Simulation summary

With r2SCAN+SOC, we obtain for LiMgPtSb (F-43m, no. 216) a density of states within about 0.2 eV of the Fermi level of 0.080 states/eV per atom.
Calculations on ZrHf2C2 (Immm, no. 71) with r²SCAN yield a phonon-limited resistivity at 300 K of 24 μΩ cm.